Calculated properties

Calculations on an O atom (bonded to 2 In, 1 Ga and 1 Zn; 2.96 Å from the defect) at interstitial H (charge -1; as H on metal; nearest metals In at 1.9 Å, In at 2.3 Å, Ga at 3.2 Å, In at 3.2 Å and In at 3.3 Å) in InGaZnO4 (amorphous, low density, 5.53 g/cm³) with DFT-r2SCAN (remark: not checked against measurements; a learned potential made the glass; usually not the lowest form at this charge; without the cell's charged background, about 0.2 eV higher per unit of positive charge; with the core hole its sign may differ) yield an initial-state contribution to the O 1s binding energy shift from the average over O atoms in the defect-free film of -0.60 eV and an initial-state chemical shift of the O 1s XPS binding energy from the same atom's defect-free value of -0.19 eV.